Computed values

amorphous Nb2O5, reaction Nb-O + NH3 → Nb-NH2 + H-O of one molecule with one Nb-O bond, at one 2.05 Å bond picked as typical, with the attacked Nb bonded to 7 O, and the leaving O to 2 Nb at an angle of 110° to the bond, in the product | r²SCAN+rVV10 (remark: a learned potential made the glass; other bonds change too; the attacked bond doesn't fully break) | distance from the attacked Nb to the leaving O: 2.17 Å | distance from the attacked Nb to the molecule's N: 2.19 Å | distance from the molecule's N to the transferred H: 3.72 Å | distance from the leaving O to the transferred H: 0.97 Å